Simulation summary

Task: estimate the r²SCAN+rVV10 result for the reaction SiH4(g) → SiH3* + H* (dissociative adsorption) at the two atoms of one dimer (bare Si and bare Si) on adsorbate-free Si0.5Ge0.5(001)-(2×1) with its in-plane lattice constrained to that of Si (−2.0%) (2.36 nm² slab cell) (remark: one random arrangement of the alloy).
Answer: zero-point correction to E_a from the adsorbed state -0.03 eV, difference in zero-point energy between the transition state and the separated reactants 0.02 eV, zero-point correction to E_ads before reaction 0.04 eV and zero-point vibrational energy (ZPVE) correction to the reaction energy of the product relative to the separated reactants 0.06 eV